a-InGaZnO₄ (low density, 5.53 g/cc), Ga atom (bonded to 4 O and 1 H; to 4 O without the defect; 1.97 Å from the defect) at interstitial H (charge -1; as H on metal; nearest metals Ga at 1.7 Å, Ga at 2.0 Å, Zn at 2.9 Å, Ga at 2.9 Å and Ga at 3.4 Å); r2SCAN (remark: such values missed their lab check; a learned potential made the glass; usually not the lowest form at this charge; includes a lasting rearrangement of the glass; the sign means little, as η is near 1); gallium-71 quadrupolar coupling C_Q: -16.9 MHz; EFG asymmetry parameter η: 0.93